First-principles data

Within HSE06, PdZr2S6 [P-1, #2] is found to have a computed electronic band gap of 1.22 eV. The (100) surface of Au2Cu2Sn [P4/mbm] (13.8 Å film) was studied in HSE06, where its computed electronic band gap equals 0.00 eV. Within r2SCAN, the SnCdGe2O6(010) surface [C2/c, #15] (film thickness 10.0 Å) is found to have a computed electronic band gap of 1.66 eV. Within HSE06, the Sr4SbBr5(100) surface [C2/m, #12] (film thickness 9.2 Å) is found to have a computed electronic band gap of 2.33 eV. The (001) surface of Ti2W2C3 [C2/m] (5.1 Å film) was studied in HISS, where its computed electronic band gap equals 0.00 eV. the InZrSeS(11-20) surface [R3m, #160] (film thickness 7.2 Å) was studied in r²SCAN+SOC, where its computed electronic band gap equals 0.00 eV. Within r²SCAN+SOC, the IrGe4(001) surface [Ccce, #68] (film thickness 11.4 Å) is found to have a computed electronic band gap of 0.00 eV. Within rev-vdW-DF2, Li2H6SO3 [Amm2, #38] is found to have a computed electronic band gap of 3.02 eV. The (11-20) surface of CaHgBr2 [R-3m] (10.4 Å film) was studied in PBEsol, where its computed electronic band gap equals 2.33 eV. SrScPd2Al [I-4m2] was studied in HSE06, where its computed electronic band gap equals 0.00 eV. the Cu2Ni3Co(11-20) surface [P3m1, #156] (film thickness 6.2 Å) was studied in HISS, where its computed electronic band gap equals 0.00 eV. SnPd2Ti [I4/mmm, #139] was studied in r2SCAN, where its computed electronic band gap equals 0.00 eV. Within BEEF-vdW, ordered LiMg0.5Cd0.5As [P-4m2, #115] is found to have a computed electronic band gap of 0.77 eV. Within PBEsol, ordered Cd0.5Zn0.5O [C2/m, #12] is found to have a computed electronic band gap of 0.00 eV. The (001) surface of NbZnGa [P4/nmm] (13.6 Å film) was studied in PBEsol+DMFT, where its computed electronic band gap equals 0.00 eV. Ca3SiN3 [R-3, #148] was studied in r2SCAN, where its computed electronic band gap equals 0.69 eV. the ordered Cs0.2Rb0.8F(010) surface [C2/m, #12] (film thickness 8.0 Å) was studied in r2SCAN, where its computed electronic band gap equals 5.22 eV. the ordered MgS0.5Te0.5(11-20) surface [R3m, #160] (film thickness 10.6 Å) was studied in HSE06, where its computed electronic band gap equals 3.06 eV. Experimentally, bulk GeO2 (rutile, P42/mnm) has a band gap of 4.6 eV. the monoclinic GeO2(001) surface (film thickness 4.4 Å) was studied in HSE06, where its computed electronic band gap equals 3.50 eV. The (10-11) surface of U2PN2 [P-3m1] (8.7 Å film) was studied in optPBE-vdW, where its computed electronic band gap equals 0.00 eV. the Y3C2(11-20) surface [R-3m, #166] (film thickness 7.2 Å) was studied in r²SCAN+SOC, where its computed electronic band gap equals 0.00 eV. Within HSE06, the Ni4YSb2(100) surface [P4_2/mnm, #136] (film thickness 11.1 Å) is found to have a computed electronic band gap of 0.00 eV. The (010) surface of TiCo6Al5 [Cmmm] (6.0 Å film) was studied in HSE06, where its computed electronic band gap equals 0.00 eV. Experimentally, bulk LiSn (phase not stated) has a band gap of 0 eV (metallic, no gap). The (001) surface of beta-LiSn [I41/amd] (10.7 Å film) was studied in optPBE-vdW, where its computed electronic band gap equals 0.00 eV. the Pd8Mg(100) surface [I4/mmm, #139] (film thickness 12.4 Å) was studied in HSE06, where its computed electronic band gap equals 0.00 eV. Within BEEF-vdW, the Ni2TaHf3(110) surface [Fmm2, #42] (film thickness 4.4 Å) is found to have a computed electronic band gap of 0.00 eV. The (110) surface of Ce2AuP2O [C2/m] (3.9 Å film) was studied in optPBE-vdW, where its computed electronic band gap equals 0.00 eV. SnHfO4 [P2/c, #13] was studied in r2SCAN, where its computed electronic band gap equals 4.12 eV. Within HSE06, the Ga2Zn2MgBa(11-20) surface [P-3m1, #164] (film thickness 8.8 Å) is found to have a computed electronic band gap of 0.00 eV. the SnAu2BaS4(010) surface [I222, #23] (film thickness 11.5 Å) was studied in MS0, where its computed electronic band gap equals 1.85 eV. the Al3Mn4Ta(110) surface [P4/mmm, #123] (film thickness 10.6 Å) was studied in HISS, where its computed electronic band gap equals 0.00 eV. Within mBEEF, the LaLiGe2(001) surface [Pnma, #62] (film thickness 21.5 Å) is found to have a computed electronic band gap of 0.00 eV.